{"formula": "amorphous indium-zinc oxide (2:1 In:Zn)", "case": "In atom (bonded to 5 O; 3.64 Å from the defect) at interstitial H (charge -1; as a hydroxyl; nearest metals In at 2.4 Å, In at 2.5 Å, Zn at 2.6 Å, In at 2.7 Å and In at 2.8 Å)", "xc": "r2SCAN meta-GGA", "remark": "not checked against measurements; a learned potential made the glass; it may ionize in a larger cell; metals trap two of the electrons, and in HSE06 such forms are almost never as stable as charge +1; includes a lasting rearrangement of the glass; without the cell's charged background, about 0.2 eV higher per unit of positive charge; with the core hole its sign may differ", "initial-state In 1s core-level shift (CLS) from the mean In binding energy in the defect-free film [eV]": -0.50, "initial-state indium 1s core-electron binding energy minus that of the same atom without the defect [eV]": 0.00}